formula  space group  system  method  remark  result
monoclinic Ge1 N8 Si4 Sn1  Pm, no. 6  (001) in-plane biaxial strain of -3%  GFN1-xTB (tight binding)  -  energy relative to the unstrained cell 20.25 meV/atom; mean in-plane stress, positive in tension -9.492 GPa
brookite titanium(IV) oxide  Pbca, no. 61  +5.4% shear, axes [010] and [001]  Buckingham (force field)  -  energy relative to the unstrained cell 15.20 meV/atom; shear stress 8.498 GPa
w-aluminium nitride  -  (0001) in-plane biaxial strain of +1.5%  LDA  -  energy relative to the unstrained cell 6.451 meV/atom; mean in-plane stress, positive in tension 6.620 GPa
Cs2LiLuCl6  R-3m  -1.2% uniaxial strain along [11-20]  CHGNet 0.3.0+D3(BJ) (machine-learned potential)  -  energy relative to the unstrained cell 0.342 meV/atom; uniaxial stress, positive in tension -0.326 GPa
tetragonal O2 Sb1 Tl1  P4mm, no. 99  (001) in-plane biaxial strain of -1.5%  PBE+D3(BJ)  -  energy relative to the unstrained cell 4.430 meV/atom; mean in-plane stress, positive in tension -2.449 GPa
Ru7Rh  Amm2  +1.2% shear strain between [001] and [100]  GFN1-xTB (tight binding)  -  energy relative to the unstrained cell 0.841 meV/atom; shear stress 1.589 GPa
orthorhombic Fe3 Mo3 Sn2  Amm2, no. 38  +2.4% [001] uniaxial strain  MACE-MPA-0 (machine-learned potential)  -  energy relative to the unstrained cell 2.502 meV/atom; uniaxial stress, positive in tension 2.197 GPa
trigonal Au1 Cu1 Sn2  P-3m1, no. 164  +3% axial strain along [0001] at fixed cross-section  LDA  doubtful  energy relative to the unstrained cell 9.424 meV/atom
cubic tungstic oxide  -  +2% axial strain along [001] at fixed cross-section  rev-vdW-DF2  -  energy relative to the unstrained cell 10.13 meV/atom; uniaxial stress, positive in tension 11.38 GPa
K2SnBr6  P21/c  -1.5% biaxial strain in the (001) plane, other dimensions held  r²SCAN  -  energy relative to the unstrained cell 1.379 meV/atom; mean in-plane stress, positive in tension -0.393 GPa
hexagonal silicon(IV) oxide  P6522, no. 179  +1.5% [0001] uniaxial strain  non-SCC DFTB (tight binding)  -  energy relative to the unstrained cell 1.110 meV/atom; uniaxial stress, positive in tension 1.405 GPa
rhombohedral bismuth cobaltate  R3c, no. 161  (0001) in-plane biaxial strain of +1%  LDA  -  energy relative to the unstrained cell 2.302 meV/atom; mean in-plane stress, positive in tension 3.439 GPa
trigonal Hf1 S6 Sn1 Zr1  P3m1, no. 156  (0001) in-plane biaxial strain of +1.5%  PBE+D3(BJ)  -  energy relative to the unstrained cell 4.655 meV/atom; mean in-plane stress, positive in tension 2.290 GPa
monoclinic Al3 O6 Sc1  Cm, no. 8  (100) in-plane biaxial strain of +1%, no out-of-plane cell relaxation  rigid-ion Morse (force field)  -  energy relative to the unstrained cell 0.863 meV/atom; mean in-plane stress, positive in tension 1.417 GPa
orthorhombic Co2 Si2 Ta1 Ti1  Pmn21, no. 31  +0.5% [001] uniaxial strain  MACE-MPA-0 (machine-learned potential)  -  energy relative to the unstrained cell 0.255 meV/atom; uniaxial stress, positive in tension 1.231 GPa
TiSi2O6  C2  -0.75% biaxial strain in the (001) plane  r²SCAN+D3(BJ)  -  energy relative to the unstrained cell 0.338 meV/atom; mean in-plane stress, positive in tension -0.525 GPa